Calculated properties

crystal	space group	theory	cell volume per atom [A^3/atom]
erbium nickel rhodium arsenide Er2NiRhAs2	P-6m2	r²SCAN+rVV10	18.1
brownmillerite dicalcium aluminate	-	r2SCAN meta-GGA	11.3
B2 C4 Cs1 N1	Amm2	r²SCAN+rVV10	14.6
VAlB4	Immm	r2SCAN meta-GGA	8.2
Ge2 I2 Te1	R-3m	rev-vdW-DF2	32.1
radium tin oxide RaSn2O5	P21/c	HSE06 hybrid DFT	15.2
Cd7 Cl12 F6 Pb1	P312	r2SCAN meta-GGA	22.6
F6 O2 P1 V1	P1	r²SCAN+rVV10	12.2
potassium metatitanate (K2TiO3)	Cmcm	r²SCAN+rVV10	15.5
Cu3 Lu1 Ni1 Sn4 Yb3	Pmc21	r2SCAN meta-GGA	20.7
copper nickel sulfide CuNi2S4	Fd-3m	r2SCAN meta-GGA	15.5
lead cadmium hafnium oxide PbCd2HfO6	P21/c	r2SCAN meta-GGA	12.9